We ran DFT (PBEsol) on the MnP-type PdGe (010) surface (3.6 Å film) and found that its surface energy is 1.15 J m-2.
When the (100) surface of Ta5VC6 [C2/m] (6.6 Å film) is calculated with DFT (PBE) (remark: doubtful: it includes the strain energy of another functional's geometry), the surface energy is 1.42 J m-2.
We ran PET-MAD-S 1.6 (machine-learned potential) on the ordered Hf0.5Ti0.5O2 (100) surface [C2/m] (15.1 Å film) and found that its surface energy is 1.15 J m-2.
We ran DFT (PBEsol) on the rock salt InP (001) surface [Fm-3m] (13.7 Å film) and found that its surface energy is 0.48 J m-2. In experiments on InP (F-43m), the surface energy is 0.86 J/m² (single crystal, (110) face, indentation bend fracture).
When the (100) surface of PbSiO4 [Pmn21] (9.0 Å film) is calculated with MACE-MPA-0+D3(BJ) (machine-learned potential), the surface energy is 0.21 J m-2.
When the (001) surface of C49 TiSi2 [Cmcm] (3.6 Å film) is calculated with DFT (PBE), the surface energy is 1.67 J m-2.
When the Ga3Al3As2PSb3 (10-10) surface [P31m] (12.5 Å film) is calculated with PET-OMat-S (machine-learned potential), the surface energy is 0.43 J m-2.
When the ordered In2S2.5Se0.5 (100) surface [C2] (19.5 Å film) is calculated with SevenNet-l3i5 (machine-learned potential), the surface energy is 0.28 J m-2.